Calculations on Al$_4$Ba [I4/mmm] (compare: mixture) with DFT (PBEsol) yield a GGA-PBEsol bandgap E$_g$ of 0.00 eV. Calculations on B$_2$CPt$_2$Sm [I4/mmm] (compare: mixture) with DFT (PBEsol) (remark: 4f levels left out) yield a GGA-PBEsol bandgap E$_g$ of 0.00 eV.